Within EAM (force field), hexagonal Zr3Ag3Cu2 in P-62m (remark: doubtful: it relaxed to a cell whose proportions differ from the given one's by over 8%) is found to have a bulk modulus of 122 GPa.
Within HSE06 hybrid DFT, tetragonal ScHfZr2 in P4/mmm is found to have a bulk modulus of 83 GPa.
cubic Mg2HgSn in Fm-3m was studied in DFT (PBEsol), where its bulk modulus equals 50 GPa.
Within PET-MAD-S 1.6 (machine-learned potential), cubic Tl2CdZnF6 in Fm-3m is found to have a bulk modulus of 77 GPa.
Within r2SCAN meta-GGA, Mn2FeIn in P4/mmm (remark: doubtful: it relaxed to a cell whose proportions differ from the given one's by over 8%) is found to have a bulk modulus of 79 GPa.
monoclinic Sc3Co6In2Ga in C2/m was studied in DFT (PBEsol), where its bulk modulus equals 151 GPa.
Within DFT (PBEsol), cubic Mg3BeSe4 in P-43m is found to have a bulk modulus of 54 GPa.
Rb2K2SeS in Pmn21 was studied in MACE-MPA-0 (machine-learned potential), where its bulk modulus equals 18 GPa.
Within DFT (PBEsol), rhombohedral NaLaHf2O6 in R3 is found to have a bulk modulus of 146 GPa.
TiRh7 in Fm-3m was studied in DFT (PBEsol), where its bulk modulus equals 279 GPa.
Within MACE-MPA-0 (machine-learned potential), AgAlTe2 in P42/m is found to have a bulk modulus of 10 GPa.
Within DFT (PBEsol), tetragonal LaCoAl5 in P4/mmm is found to have a bulk modulus of 90 GPa.